DFT results

| Formula | Space group | System | Functional | Remark | Result |
|---|---|---|---|---|---|
| YFBr2 | P63/mmc | - | DFT (LDA) | - | theoretical band gap 3.7 eV |
| Au3 Cu1 | R-3m | (11-20) surface plane, 8.5 Å thick film | hybrid DFT (HSE06) | - | work function Φ 4.8 eV |
| In2 Mg4 N1 | I4₁/amd | neutral In vacancy, 28-atom supercell, referenced to the pure elements | TPSS | doubtful: it includes the strain energy of another functional's geometry | E_form 1.3 eV |
| Ga5 P1 Sb4 | Imm2 | (010) surface plane, 10.6 Å thick film | MGGAC | - | E_vac − E_VBM 5.2 eV |
| L12 TmIn₃ | - | - | hybrid DFT (HSE06) | - | mean density of states in a window of roughly ±0.2 eV centred on E_F 0.304 states/eV per atom; spin polarization P close to the Fermi level -5.10 %; largest local magnetic moment (spin contribution) 1.089 Bohr magnetons |
| YPtGa4 | Cmcm | - | DFT (r2SCAN) | - | length of lattice vector a 4.237 Å; b 15.34 Å; c 6.698 Å; calculated density 8.590 g cm⁻³; avg. NN distance r_NN 2.597 Å; shortest interatomic distance 2.458 Å |
| Bi1 Mo1 Ti4 | C2/m | Pb-on-Bi substitution, 1 out of 6 | DFT-PBEsol | - | substitutional energy 0.2 eV |
| Y4CSb2 | Fmmm | - | hybrid DFT (HSE06) | - | volume per atom 26 Å3/atom |
| Cd2 K1 Na1 Sb2 | P-3m1 | - | DFT-PBEsol | - | theoretical band gap 0.0 eV |
| Ag8 Pt1 | I4/mmm | (001) surface plane, 8.0 Å thick film | hybrid DFT (HSE06) | - | theoretical band gap 0.0 eV |
| Ti4N | Pm-3m | neutral Ti vacancy (12-fold site), 35-atom cell, N-rich | r2SCAN+D3(BJ)-ATM | - | E_form 1.4 eV |
| Mo3 S2 Te6 W1 | Cm | neutral Mo-on-Te antisite defect (site 2 of 6), 24-atom supercell, referenced to the pure elements | rVV10 | doubtful | E_form 3.8 eV |
| Sc2AgGa2 | P4/mbm | - | MACE-MPA-0 (machine-learned potential) | - | shear modulus (VRH average) 47.00 GPa; VRH Young's modulus 117.1 GPa; second-order elastic constant C11 137.4 GPa; second-order elastic constant C12 40.94 GPa; second-order elastic constant C13 58.12 GPa; second-order elastic constant C33 103.0 GPa |
| Hf2FeNi6 | C2/m | - | DFT (r2SCAN) | - | avg. distance from Ni to its 8 NNs 2.504 Å |
| Ag2 Ge1 K2 Se4 | Fddd | - | MS0 | doubtful: it includes the strain energy of another functional's geometry | ΔE_f -0.7 eV atom⁻¹ |
| Mg5 Sr1 Y4 | P4/mmm | neutral Mg vacancy (site 1 of 3), 40-atom supercell, referenced to the pure elements | hybrid DFT (HSE06) | doubtful: it includes the strain energy of another functional's geometry | E_form 1.8 eV |
| Po1 Se3 | Im-3m | (001) surface plane, 8.8 Å thick film | WC | - | theoretical band gap 0.0 eV |
| Ba1 Mn1 O6 Pt1 | P312 | (11-20) surface plane, 10.2 Å thick film | BLYP | - | work function Φ 5.3 eV |
| Mg3Y3Cu2Zn | P31m | - | hybrid DFT (HSE06) | - | mean density of states in a window of roughly ±0.4 eV centred on E_F 0.602 states/eV per atom |
| N8 Si3 Sn3 | Imm2 | - | hybrid DFT (HSE06) | doubtful: two programs disagree under PBEsol | ΔE_f -0.2 eV atom⁻¹ |
| Cu3 Ge4 La2 Pd1 | P-4m2 | neutral Cu vacancy (5-fold site), 30-atom supercell, referenced to the pure elements | DFT-PBEsol | - | E_form 1.0 eV |
| Pt4 S3 Se7 Ti1 | Cm | - | DFT (r2SCAN) | doubtful: it includes the strain energy of another functional's geometry | ΔE_f -0.6 eV atom⁻¹ |
| Ag1 Sb1 Se1 | Pnma | (010) surface plane, 6.4 Å thick film | DFT-PBEsol | - | E_vac − E_VBM 4.9 eV |
| Rb2Co2NiS4 | Fmmm | Au substituting for Ni, 1 in 4 | hybrid DFT (HSE06) | - | length of lattice vector a 5.885 Å; b 10.10 Å; c 14.21 Å; average nearest-neighbor distance at the 4-coordinate dopant site 2.454 Å; change in average atomic volume 2.121 % |